Computed values

crystal & symmetry & system & functional & result \\
\hline
monoclinic Mg$_2$Sn$_9$O$_{13}$ & C2/m, No. 12 & - & r2SCAN meta-GGA & smallest principal value of ħω_p 0.09 eV; intermediate-to-maximum principal plasma frequency ratio 0.05; flat-surface solar absorptance 66 %; T$_{vis}$ (daylight, 10 nm thick film) 84 %; negative of the ratio of the real to the imaginary part of the permittivity at 633 nm 0.00; optical reflectivity at a wavelength of 633 nm 36 % \\
hexagonal Ti$_5$Sn$_3$O & P6$_3$/mcm, No. 193 & wavelength: 633, thickness: 10 & DFT (PBEsol) & smallest principal value of ħω_p 1.71 eV; intermediate-to-maximum principal plasma frequency ratio 0.50; optical reflectivity at a wavelength of 633 nm 53 %; negative of the ratio of the real to the imaginary part of the permittivity at 633 nm 0.00; L* colour parameter 76; a* 0.00 \\
orthorhombic FeIr$_5$Al$_6$ & Cmmm, No. 65 & wavelength: 633, thickness: 10 & r2SCAN meta-GGA & smallest principal value of ħω_p 4.93 eV; intermediate-to-maximum principal plasma frequency ratio 0.99; optical reflectivity at a wavelength of 633 nm 45 %; negative of the ratio of the real to the imaginary part of the permittivity at 633 nm 0.00; L* colour parameter 71; a* 1 \\
CsCl-type ZrZn & - & wavelength: 633, thickness: 10 & r2SCAN meta-GGA & smallest principal value of ħω_p 2.04 eV; intermediate-to-maximum principal plasma frequency ratio 1; optical reflectivity at a wavelength of 633 nm 57 %; negative of the ratio of the real to the imaginary part of the permittivity at 633 nm 0.00; L* colour parameter 80; a* -3 \\
monoclinic Ti$_4$CO$_5$ & C2/m, No. 12 & wavelength: 633, thickness: 10 & DFT (PBEsol) & smallest principal value of ħω_p 1.68 eV; intermediate-to-maximum principal plasma frequency ratio 0.86; optical reflectivity at a wavelength of 633 nm 20 %; negative of the ratio of the real to the imaginary part of the permittivity at 633 nm 0.00; L* colour parameter 52; a* 4 \\
MoOs3 & P63/mmc & wavelength: 633, thickness: 10 & r2SCAN meta-GGA & smallest principal value of ħω_p 5.27 eV; intermediate-to-maximum principal plasma frequency ratio 0.61; optical reflectivity at a wavelength of 633 nm 51 %; negative of the ratio of the real to the imaginary part of the permittivity at 633 nm 0.00; L* colour parameter 77; a* 2 \\
rhombohedral Sc$_4$Se$_3$S & R$\bar{3}$m, No. 166 & - & r2SCAN meta-GGA & smallest principal value of ħω_p 2.73 eV; intermediate-to-maximum principal plasma frequency ratio 1; flat-surface solar absorptance 40 %; T$_{vis}$ (daylight, 10 nm thick film) 70 %; negative of the ratio of the real to the imaginary part of the permittivity at 633 nm 1.04; optical reflectivity at a wavelength of 633 nm 60 % \\
cubic Ho$_3$SnN & Pm$\bar{3}$m, No. 221 & wavelength: 633, thickness: 10 & DFT (PBEsol) & smallest principal value of ħω_p 4.27 eV; intermediate-to-maximum principal plasma frequency ratio 1; transparency bandwidth above the lowest plasmon energy 0.00 eV; optical reflectivity at a wavelength of 633 nm 45 %; negative of the ratio of the real to the imaginary part of the permittivity at 633 nm 0.00; L* colour parameter 72 \\
Co2FeAl & Fm-3m & - & r2SCAN meta-GGA & smallest principal value of ħω_p 5.74 eV; intermediate-to-maximum principal plasma frequency ratio 1; flat-surface solar absorptance 42 %; T$_{vis}$ (daylight, 10 nm thick film) 10 %; negative of the ratio of the real to the imaginary part of the permittivity at 532 nm 0.484; optical reflectivity at a wavelength of 532 nm 71 % \\
L21 ErAu$_2$In & - & wavelength: 350, thickness: 10 & DFT (PBEsol) & smallest principal value of ħω_p 6.52 eV; intermediate-to-maximum principal plasma frequency ratio 1; optical reflectivity at a wavelength of 350 nm 34 %; negative of the ratio of the real to the imaginary part of the permittivity at 350 nm 0.00; L* colour parameter 89; a* -3 \\
tetragonal Mo$_5$Ge$_3$ & I4/mcm, No. 140 & wavelength: 250, thickness: 10 & DFT (PBEsol) & smallest principal value of ħω_p 3.01 eV; intermediate-to-maximum principal plasma frequency ratio 0.90; optical reflectivity at a wavelength of 250 nm 49 %; negative of the ratio of the real to the imaginary part of the permittivity at 250 nm 0.1177; L* colour parameter 81; a* -3 \\
hexagonal AgZn$_3$ & P$\bar{6}$m2, No. 187 & wavelength: 633, thickness: 10 & r2SCAN meta-GGA & smallest principal value of ħω_p 8.18 eV; intermediate-to-maximum principal plasma frequency ratio 0.98; optical reflectivity at a wavelength of 633 nm 73 %; negative of the ratio of the real to the imaginary part of the permittivity at 633 nm 0.62; L* colour parameter 89; a* 0.00 \\
NaCd4O5 & Immm & - & r²SCAN+rVV10 & smallest principal value of ħω_p 1.22 eV; intermediate-to-maximum principal plasma frequency ratio 0.99; flat-surface solar absorptance 65 %; T$_{vis}$ (daylight, 10 nm thick film) 91 %; negative of the ratio of the real to the imaginary part of the permittivity at 633 nm 0.00; optical reflectivity at a wavelength of 633 nm 4 % \\
monoclinic Ba$_4$SI$_3$ & P2/c, No. 13 & - & r²SCAN+rVV10 & smallest principal value of ħω_p 2.23 eV; intermediate-to-maximum principal plasma frequency ratio 0.88; flat-surface solar absorptance 47 %; T$_{vis}$ (daylight, 10 nm thick film) 87 %; negative of the ratio of the real to the imaginary part of the permittivity at 1550 nm 1.59; optical reflectivity at a wavelength of 1550 nm 84 % \\
tetragonal YTaGe & P4/nmm, No. 129 & wavelength: 800, thickness: 10 & r²SCAN+rVV10 & smallest principal value of ħω_p 1.98 eV; intermediate-to-maximum principal plasma frequency ratio 1; optical reflectivity at a wavelength of 800 nm 46 %; negative of the ratio of the real to the imaginary part of the permittivity at 800 nm 0.00; L* colour parameter 74; a* 2 \\
orthorhombic Ca$_3$Sb$_2$O & Cmcm, No. 63 & - & r²SCAN+rVV10 & smallest principal value of ħω_p 0.15 eV; intermediate-to-maximum principal plasma frequency ratio 0.72; flat-surface solar absorptance 47 %; T$_{vis}$ (daylight, 10 nm thick film) 87 %; negative of the ratio of the real to the imaginary part of the permittivity at 633 nm 0.00; optical reflectivity at a wavelength of 633 nm 41 % \\
half-Heusler MgCuSn & - & - & r2SCAN meta-GGA & smallest principal value of ħω_p 7.11 eV; intermediate-to-maximum principal plasma frequency ratio 1; flat-surface solar absorptance 32 %; T$_{vis}$ (daylight, 10 nm thick film) 69 %; negative of the ratio of the real to the imaginary part of the permittivity at 633 nm 1.15; optical reflectivity at a wavelength of 633 nm 52 % \\
hexagonal RbY$_3$Te$_4$ & P6$_3$/mmc, No. 194 & - & r²SCAN+rVV10 & smallest principal value of ħω_p 0.94 eV; intermediate-to-maximum principal plasma frequency ratio 1; flat-surface solar absorptance 60 %; negative of the ratio of the real to the imaginary part of the permittivity at 300 nm 0.00 \\
cubic LiSc$_3$O$_4$ & Pm$\bar{3}$m, No. 221 & - & r2SCAN meta-GGA & smallest principal value of ħω_p 5.62 eV; intermediate-to-maximum principal plasma frequency ratio 1; flat-surface solar absorptance 24 %; T$_{vis}$ (daylight, 20 nm thick film) 55 % \\
orthorhombic Tb$_2$GeSi & Amm2, No. 38 & wavelength: 633, thickness: 10 & DFT (PBEsol) & smallest principal value of ħω_p 1.99 eV; intermediate-to-maximum principal plasma frequency ratio 0.54; optical reflectivity at a wavelength of 633 nm 46 %; negative of the ratio of the real to the imaginary part of the permittivity at 633 nm 0.00; L* colour parameter 73; a* 2 \\
orthorhombic CuS$_2$ & Pnnm, No. 58 & - & r²SCAN+rVV10 & smallest principal value of ħω_p 4.43 eV; intermediate-to-maximum principal plasma frequency ratio 0.85; flat-surface solar absorptance 48 %; T$_{vis}$ (daylight, 10 nm thick film) 84 %; negative of the ratio of the real to the imaginary part of the permittivity at 633 nm 0.76; optical reflectivity at a wavelength of 633 nm 42 % \\
orthorhombic V$_4$W$_3$Al & Pmmm, No. 47 & wavelength: 633, thickness: 10 & DFT (PBEsol) & smallest principal value of ħω_p 3.08 eV; intermediate-to-maximum principal plasma frequency ratio 0.77; optical reflectivity at a wavelength of 633 nm 62 %; negative of the ratio of the real to the imaginary part of the permittivity at 633 nm 0.17; L* colour parameter 81; a* 1 \\
orthorhombic V$_{10}$Ge$_3$Si$_3$ & Fmm2, No. 42 & wavelength: 800, thickness: 10 & DFT (PBEsol) & smallest principal value of ħω_p 1.84 eV; intermediate-to-maximum principal plasma frequency ratio 0.87; optical reflectivity at a wavelength of 800 nm 59 %; negative of the ratio of the real to the imaginary part of the permittivity at 800 nm 0.00; L* colour parameter 79; a* 0.00 \\
rhombohedral Sr$_2$NiSi & R3m, No. 160 & wavelength: 555, thickness: 200 & DFT (PBEsol) & smallest principal value of ħω_p 0.79 eV; intermediate-to-maximum principal plasma frequency ratio 1; optical reflectivity at a wavelength of 555 nm 50 %; negative of the ratio of the real to the imaginary part of the permittivity at 555 nm 0.50; L* colour parameter 75.8; a* 0.00 \\